| Crystal | Symmetry | Case | Functional | Remark | Result |
|---|---|---|---|---|---|
| PtSSe (S-Pt-Se from the bottom) on ZrS2 bilayer in AbC AbC stacking | - | sites labeled bottom to top, uppercase for anions and lowercase for cations, strained to the same lattice parameter | rev-vdW-DF2 with spin-orbit coupling | not checked against measurements | valence band maximum relative to the vacuum above (at 0.28 of the way from Γ to K) -5.457 eV; share of the valence band maximum on layer 1 from the bottom 19 %; share of the valence band maximum on layer 2 from the bottom 81 %; conduction band minimum relative to the vacuum above (at M) -4.925 eV; share of the conduction band minimum on layer 1 from the bottom 99 %; share of the conduction band minimum on layer 2 from the bottom 1 % |
| pyridine adsorbed on hydroxylated α-Al2O3(0001), with 5.1 terminal OH and 5.1 bridging OH per nm² | - | coverage 0.73 per nm², intact | r²SCAN+rVV10 | a bond of the surface opens | net Bader charge on the adsorbate 0.03 e; vacuum level shift on adsorption -1.29 eV |
| α-cristobalite SiO2(101) with 4.9 single silanols per nm² | - | reaction O-Y(C5H5)2* + O3 → O-Y(C5H5)(C5H5O3)* (oxidant's insertion; following O-H* + YCp3 → O-Y(C5H5)2* + CpH; the grafted Y is bonded to one O and one OH of the surface), 1.63 nm² cell | transition-state theory on r²SCAN+rVV10 | not checked against measurements; one determinant describes ozone poorly | log10 of the rate of crossing the barrier in s⁻¹ (from the gas at 1 Torr, per free site, 300 °C) 4.3; log10 of the rate of crossing the barrier in s⁻¹ (from the gas at 1 Torr, per free site, 400 °C) 3.8; log10 of the rate constant of crossing the barrier in s⁻¹ (from the adsorbed state, 100 °C) 9.7; log10 of the rate constant of crossing the barrier in s⁻¹ (from the adsorbed state, 200 °C) 10.2; log10 of the rate constant of crossing the barrier in s⁻¹ (from the adsorbed state, 300 °C) 10.5; log10 of the rate constant of crossing the barrier in s⁻¹ (from the adsorbed state, 400 °C) 10.7 |
| amorphous GeSe | - | reaction Ge-Ge + H2O → Ge-OH + H-Ge of one molecule with one Ge-Ge bond, at one 2.59 Å bond picked for a low transition state and for a low product, with the attacked Ge bonded to 2 Se and 1 Ge, and the leaving Ge to 3 Se and 1 Ge at angles of 107°, 116° and 122° to the bond, in the product | r²SCAN+rVV10 | a learned potential made the glass | Bader charge of the attacked Ge 0.98 e; Bader charge of the leaving Ge 1.07 e; Bader charge of the molecule's O -1.25 e; Bader charge of the transferred H -0.25 e |
| hydroxylated hexagonal La2O3(0001) (10.0 OH/nm²) | - | Al atom (in C4H10AlO; bonded to O and C, and to 2 O of the surface) of the adsorbed product of the step O-H* + AlMe2(OiPr) → O-AlMe(OiPr)* + CH4, adsorbed at a surface density of 0.83 × 10¹⁴ per cm² | r²SCAN+rVV10 | one of several forms of this termination; the surface is metastable, as it has a lower form; the product may have lower forms | bond length Al-O 1.79 Å; bond length Al-C 1.97 Å; shortest bond length Al-O (to the surface) 1.76 Å; longest bond length Al-O (to the surface) 1.80 Å; height above the adsorbate-free surface's top heavy atom 0.8 Å |
| wurtzite AlN | P63mc | Y on Al's site, net spin 1 μB at charge +1 and 0 μB at charge 0 | r²SCAN | one charge would lose its carrier to a band; from an extrapolated curve; such values missed their lab check | relaxation energy (charge +1, from the geometry of charge 0) 0.38 eV; Huang Rhys factor (charge +1, from the geometry of charge 0) 8.2 |
| dissociation of adsorbed COOH into adsorbed CO and OH on Si/Ti-terminated C54-TiSi2(131) (axis setting a < b < c) | - | - | harmonic transition-state theory on r²SCAN+rVV10//rev-vdW-DF2 | the same calculation in rev-vdW-DF2 missed its lab check on barriers | log10 of the forward rate constant in s⁻¹ (200 °C) 8.5; log10 of the forward rate constant in s⁻¹ (300 °C) 9.4; log10 of the forward rate constant in s⁻¹ (400 °C) 10.1; log10 of the backward rate constant in s⁻¹ (300 °C, per site at unit coverages) -3.4 |
| single Ti adatom at a close-packed step of Ir(100) | - | - | transition-state theory on r²SCAN+rVV10 | this method missed its lab check on barriers; the prefactor is assumed, and may be tenfold off | rate per path of descending the step by exchange (25 °C) 4.6e-12 s⁻¹; rate per path of descending the step by exchange (100 °C) 2.9e-07 s⁻¹; rate per path of descending the step by exchange (250 °C) 0.085 s⁻¹; rate per path of descending the step by exchange (400 °C) 91 s⁻¹ |
| reaction MoCp(CO)2(NO)* → Mo(cyclo[CCHCHCHCH])(CO)2(NO)* + H* on Mo(110) precovered with 4.6 NH per nm² | - | simulation cell of 1.75 nm² in the surface plane | r²SCAN+rVV10//rev-vdW-DF2 | the same calculation in rev-vdW-DF2 missed its lab check on clean surfaces' barriers; an adsorbed state may be short-lived; the barrier may be far too high, as the path may not begin at the reactant's lowest pose | activation barrier from the adsorbed reactant 1.35 eV |
| lattice diffusion of In in Ru | - | - | RPBE | the same calculation in r2SCAN missed its lab check | migration barrier of the pair of substitutional In and a vacancy on Ru sites 2.29 eV |
| InGaZnO4 in the amorphous phase | - | 12 non-hydroxyl O atoms (those within 4 Å of the defect) at interstitial H (charge +1; as a hydroxyl; nearest metals Ga at 2.5 Å, Ga at 2.5 Å, In at 2.8 Å, In at 2.8 Å and Ga at 3.2 Å) | r²SCAN | not checked against measurements; a learned potential made the glass; includes a lasting rearrangement of the glass; without the cell's charged background, about 0.2 eV higher per unit of positive charge | mean initial-state O 1s binding-energy shift (relative to the same atoms without the defect) -0.05 eV |
| 4H-SiC | P63mc | pair made of Cl substituting for C and Ga substituting for Si, -1 charge state in 4H, slightly distorted from Cs to C1 symmetry | r²SCAN | - | bond length Cl-Si (the shortest at the defect) 2.164 Å; net spin moment 1 μB |